Simulation summary

Formula & Symmetry & Case & Method & Result \\
\hline
titanium vanadium niobium oxide TiV2NbO8 & Cmmm, no. 65 & biaxially strained by -1.2% in the (100) plane & r2SCAN meta-GGA & N(E) within ~0.4 eV of EF 0.290 states/eV per atom; spin polarization near EF 98.23 %; maximum atom-resolved spin moment 1.128 μ_B; strain energy per atom 5.999 meV/atom; average in-plane normal stress (+ tensile, − compressive) -7.831 GPa \\
titanium chromium nitride Ti2CrN3 & C2/m, no. 12 & - & r2SCAN meta-GGA & N(E) within ~0.4 eV of EF 0.411 states/eV per atom; spin polarization near EF -6.19 %; maximum atom-resolved spin moment 2.044 μ_B \\